At the LAK on r²SCAN geometries level, an O atom (bonded to 4 Zn at 1.93 to 1.95 Å) in amorphous oxide with a metal composition of In:Ga:Zn = 1:3:6 (quenched structure 6, no defects) (remark: such values missed their lab check; a learned potential made the glass) shows a C_Q(¹⁷O) of -1.24 MHz.

According to LAK on r²SCAN geometries, an O atom (bonded to 4 In at 2.10 to 2.35 Å) in a-In-Zn-O (cation ratio In:Zn = 5:1) (quenched structure 6, no defects) (remark: such values missed their lab check; a learned potential made the glass) has a C_Q(¹⁷O) of 1.49 MHz.